First-principles data

| compound | symmetry | functional | result |
|---|---|---|---|
| BiGaTe | Cm | r²SCAN shifted to the HSE06 gap + spin-orbit coupling | calculated onset above band gap 0.02 eV; onset of direct absorption at 10 per μm 1.74 eV; direct absorption at 589 nm 17 per μm; efficiency of an ideal solar cell 0.5 μm thick by direct absorption 28.0 % |
| Zn2NiF6 | C2/m | r²SCAN+U shifted to the HSE06 gap | refractive index at 589 nm (perpendicular to the ab plane) 1.51; refractive index at 589 nm (along a) 1.51; refractive index at 589 nm (along b) 1.53 |
| Ag2HgF4 | Imma, no. 74 | r²SCAN shifted to the HSE06 gap | refractive index at long wavelengths 1.78; electronic permittivity 3.16; refractive index at 589 nm 1.89; birefringence at long wavelengths 0.075; birefringence at 589 nm 0.112; onset of direct absorption at 1 per μm 2.29 eV |
| CaYCuSi3 | Fmmm | r2SCAN | plasma frequency 3.48 eV; rms Fermi velocity 4.82 ×10⁵ m/s; resistivity times mean free path 20.9 ×10⁻¹⁶ Ω m²; lowest plasma frequency 2.61 eV; highest plasma frequency 3.93 eV; resistivity times mean free path along best axis 16.2 ×10⁻¹⁶ Ω m² |
| Mg2InBi | P21/m | r²SCAN+rVV10 | volume 25.3 Å³ per atom |
| VNiRhPt | I-4m2, no. 119 | r2SCAN | states at the Fermi level per eV per atom of its element (V 3d) 0.64; states at the Fermi level per eV per atom of its element (Ni 3d) 1.30; states at the Fermi level per eV per atom of its element (Rh 4d) 0.61; states at the Fermi level per eV per atom of its element (Pt 5d) 0.40 |
| Ba2MnPt3Sn4 | P-4m2, no. 115 | r2SCAN | nearest neighbours (Pt–Sn) 2.72 Å; nearest neighbours (Mn–Sn) 2.76 Å; nearest neighbours (Ba–Sn) 3.59 Å |
| La3Y2Au3 | Immm | r2SCAN | width of hyperbolic range 0.00 eV; mean interband ε2 from 800 to 2500 nm 37 |
| Y3ScZn | Cmcm, no. 63 | r2SCAN | net moment 0.00 μB per atom |
| Fr2NaPuAt6 | Fm-3m, no. 225 | r²SCAN+rVV10 | magnetisation 0.12 T |
| CrMn2FeN | P4/mmm, no. 123 | r2SCAN | nearest neighbours (Cr–N) 1.93 Å; nearest neighbours (Mn–N) 1.97 Å; nearest neighbours (Mn–Fe) 2.76 Å |
| C6H6N2O4S | P21, no. 4 | r²SCAN+rVV10 | nearest neighbours (H–N) 1.02 Å; nearest neighbours (C–H) 1.08 Å; nearest neighbours (O–N) 1.22 Å; nearest neighbours (C–C) 1.39 Å; nearest neighbours (O–S) 1.44 Å |
| V5ZnAl4 | P4/mmm | r2SCAN | field gradient Vzz (Zn) -5.69 ×10²¹ V/m²; field gradient's asymmetry (Zn) 0.00; quadrupole coupling size (Zn) 16.8 MHz; highest NQR line (Zn) 5.03 MHz |
| SnBi | P4/nmm, no. 129 | r²SCAN+rVV10 | interband ε2 (0.5 eV) 30; interband ε2 (0.75 eV) 27; interband ε2 (1 eV) 26; interband ε2 (1.25 eV) 29; interband ε2 (1.5 eV) 37; interband ε2 (2 eV) 29 |
| RbGaHfSe3 | P21/m | r²SCAN+rVV10 | electron mass (along b) 0.25 m_e; electron mass (along a) 0.98 m_e |
| Sc2AgSn | P4/mmm, no. 123 | r2SCAN | permittivity at 633 nm (ε1) 2.1; permittivity at 633 nm (ε2) 11 |